DFT results

Calculations on FeAu2Sb (space group I4/mmm, No. 139) with GGA-PBEsol (remark: not the ground state) yield a lowest zone-center optical phonon frequency (negative if imaginary) of 33.51 cm⁻¹. Calculations on delafossite CuGaO2 (space group R-3m) (-0.8% uniaxial strain along [0001]) with r²SCAN yield an average strain perpendicular to the loading direction of 0.249 %.